| Formula | Space group | Theory | Energy of formation [eV per atom] | experiment |
|---|---|---|---|---|
| ordered Cs₀.₇₅Li₀.₂₅Au | I-43m, no. 217 | DFT (PBE) | -0.2 | - |
| Cs4CrSiP4 | P-1 | r2SCAN+rVV10 | -0.6 | - |
| Cs₂KMgCl₅ | Pmm2, no. 25 | r2SCAN+rVV10 | -2.3 | - |
| CaOs2O6 | P-31m | r2SCAN meta-GGA | -1.6 | - |
| K5ScO2F4 | P-3m1 | r2SCAN meta-GGA | -2.9 | - |
| Zn₃Ta₂O₈ | C2/c, no. 15 | r2SCANh | -2.5 | - |
| Na₂MnS₃ | C2/m, no. 12 | r2SCAN meta-GGA | -1.1 | - |
| LaCF | C2/m | r2SCAN+rVV10 | -2.2 | - |
| Ca₂NI | R-3m, no. 166 | r2SCAN+rVV10 | -1.4 | - |
| Te₆ICl₂ | Cm, no. 8 | r2SCAN+rVV10 | -0.2 | - |
| NaF | R3m, no. 160 | HSE06 hybrid DFT | -2.8 | NaF (rocksalt, Fm-3m): formation enthalpy -576.5 kJ/mol (298 K) |
| Nb₄Ni₃Os₉ | P4/mmm, no. 123 | r2SCAN meta-GGA | -0.1 | - |